Calculated properties

Sc₃HfSi₄O₁₃N in C2/m
functional: DFT-HSE06
computed band gap: 4.37 eV

K₂Mg₃Te₄ in Pm
functional: r²SCAN, of the electrons alone, at long wavelengths
birefringence: 0.135
refractive index: 2.143

SnGe₄Si₃ in I4̄2m
functional: DFT-r2SCAN
bulk modulus: 75 GPa

Li5Ag4GeSb2 in P3m1, (11-20) surface
functional: DFT-r2SCAN
work function: 4.04 eV

Cu2CdP8 in C2/c
functional: r²SCAN+rVV10
density: 4.00 g/cm³
energy above competing phases: 131 meV/atom
cohesive energy: 3.48 eV/atom
states at Fermi level: 0.24 per eV per atom

Hf₇SiO₁₆ in P1
functional: r²SCAN+rVV10
magnetic moment: 0.00 μB per atom

NF3 in I-43m, (310) surface
functional: r²SCAN+rVV10
surface energy: 0.07 J/m²

LaB₂N₃ in P2₁
functional: DFT-r2SCAN
magnetic moment: 0.00 μB per atom

HgGaAlSiAs₄ in I4̄
functional: DFT-r2SCAN
density: 5.54 g/cm³
energy above competing phases: 53 meV/atom
cohesive energy: 3.14 eV/atom

MgAl4 in P-3m1, spin-orbit: if heavy
functional: r²SCAN with the coupling to phonons
Sommerfeld coefficient γ in r2SCAN, with any correction for spin-orbit coupling: 6.44 mJ/(mol K²)

SnV₂O₇ in Pa3̄
functional: DD-RSH-CAM with spin-orbit coupling
computed excess of the least direct gap over the band gap by DD-RSH-CAM: 0.00 eV

CdGa2GeN4 in Pmn21
functional: DFT-HSE06
computed least direct gap: 2.67 eV
computed band gap with spin-orbit coupling: 2.67 eV